{"formula": "HfSi₂N₄", "sg": "P-3m1", "case": "(0001) surface", "xc": "DFT (r2SCAN)", "valence band maximum below the vacuum level [eV]": 6.51}
{"formula": "K₂HgSnS₄", "sg": "I-42m", "xc": "r²SCAN+rVV10", "net magnetic moment μ [Bohr magnetons per atom]": 0.00}